Computed values

According to HSE06 on r²SCAN geometries, an In atom (with a share of the trapped electrons; neighbours O at 2.09, 2.12 and 2.21 Å; nearest metal Ga at 2.56 Å; 6.19 Å from the defect) at interstitial H (charge -1; as a hydroxyl; nearest metals Zn at 2.3 Å, Ga at 2.4 Å, Zn at 2.9 Å, In at 2.9 Å and Ga at 3.0 Å) in amorphous In-Ga-Zn oxide (In:Ga:Zn = 1:2:1) (remark: such values missed their lab check, which had only other elements; a learned potential made the glass; metals trap two of the electrons, and in HSE06 such forms are almost never as stable as charge +1; includes a lasting rearrangement of the glass) has a quadrupole coupling C_Q of ¹¹⁵In of -420 MHz and a field-gradient asymmetry η of 0.54.

According to rev-vdW-DF2, a single Rh adatom on α-cristobalite SiO2(101) with 4.9 Cl per nm² (unreacted on the surface) (remark: the same calculation in r2SCAN+rVV10 missed its lab check; rests on an intact structure that is metastable against reacting with the surface) has a binding energy against the free atom (positive if bound) of 1.66 eV.

According to LAK on r²SCAN geometries, an O atom (of a hydroxyl; neighbours Zn at 1.91 Å (which has 4 O), Zn at 2.03 Å (4 O); H at 1.005 Å; 1.0 Å from the defect) at interstitial H (charge -1; as a hydroxyl; nearest metals Zn at 2.4 Å, Zn at 2.4 Å, Ga at 2.6 Å, In at 2.9 Å and In at 3.5 Å) in low-density amorphous structure of InGaZnO4 at 5.24 grams per cubic centimetre (remark: such values missed their lab check; a learned potential made the glass; it may ionize in a larger cell; metals trap two of the electrons, and in HSE06 such forms are almost never as stable as charge +1) has a quadrupole coupling C_Q of ¹⁷O of 4.58 MHz and a field-gradient asymmetry η of 0.75.

At the RPBE//rev-vdW-DF2 level, the reaction CH3NC(CH3)NCH2* → CH3NC(CH3)NCH* + H* on Al-terminated RuAl(100) shows an activation barrier from the adsorbed reactant of 1.51 eV and an energy of the transition state relative to the gas-phase reactant of -0.83 eV.